First-principles data

NaBiTi2O6 (sodium bismuth titanate) in C2/m; WC (remark: doubtful: it includes the strain energy of another functional's geometry); relative energy E_rel (reference: C2/c structure): -5.72 meV atom⁻¹
AgSbS2 (silver antimony sulfide) in R-3m; r²SCAN; relative energy E_rel (reference: C2/c structure): 67.34 meV atom⁻¹
AsS (arsenic monosulfide) in Cmc21; LDA (remark: doubtful: it includes the strain energy of another functional's geometry); relative energy E_rel (reference: C2/c structure): 164.4 meV atom⁻¹
Mg2Al in Cmcm; LDA (remark: doubtful: it includes the strain energy of another functional's geometry); relative energy E_rel (reference: C2/c structure): 1.15 meV atom⁻¹
Sb2O5 (antimony pentoxide) in Pbam; LAK (remark: doubtful: it includes the strain energy of another functional's geometry); relative energy E_rel (reference: C2/c structure): 52.02 meV atom⁻¹